Computed values

amorphous indium zinc oxide with an atomic In:Zn ratio of 1:5, O atom (bonded to 1 In and 3 Zn; to 4 Zn without the defect; 3.75 Å from the defect) at interstitial H (charge +1; as a hydroxyl; nearest metals In at 2.5 Å, Zn at 2.5 Å, Zn at 2.6 Å, Zn at 2.8 Å and Zn at 2.8 Å) by HSE06 on r²SCAN geometries (remark: such values missed their lab check; a learned potential made the glass; includes a lasting rearrangement of the glass) → ¹⁷O QCC (C_Q) -1.99 MHz